{"formula": "hexagonal close-packed titanium", "case": "under uniaxial strain of -1% in the [0001] direction", "xc": "MS-PBEl", "density of states within about 0.2 eV of the Fermi level [states/eV per atom]": 0.964, "mean Fermi velocity [10⁵ m/s]": 3.083, "energy relative to the unstrained cell [meV/atom]": 1.019, "uniaxial stress, positive in tension [GPa]": -1.467}
{"formula": "CaBa3S4", "sg": "P4/mmm", "xc": "mTASK", "remark": "doubtful", "hole mass (harmonic mean over directions) [m_e]": 0.752}
{"formula": "MgAuCa2", "sg": "P4/mmm", "xc": "DFT-PBEsol", "resistivity times mean free path, ρλ (mean over directions) [10⁻¹⁶ Ω m²]": 11.12, "resistivity times mean free path, ρλ (in the basal plane) [10⁻¹⁶ Ω m²]": 11.23, "resistivity times mean free path, ρλ (along c) [10⁻¹⁶ Ω m²]": 10.93, "Poisson's ratio (Hill average)": 0.296, "longitudinal speed of sound in a polycrystal [km/s]": 3.568, "transverse speed of sound in a polycrystal [km/s]": 1.919}
{"formula": "InPCl6", "sg": "P312", "xc": "rVV10", "hole mass (harmonic mean over directions) [m_e]": 1.520}